Calculated properties

## Sr2TiRuO6 (P4/mbm)
PBEsol results
density of states within about 0.4 eV of the Fermi level: 0.418 states/eV per atom
largest spin moment on one atom: 0.000 μB

## CoPd3Cu2Sn6 (P-3m1), in the unit cell of CoAg3Cu2Sn6
LDA results
density of states within about 0.4 eV of the Fermi level: 0.521 states/eV per atom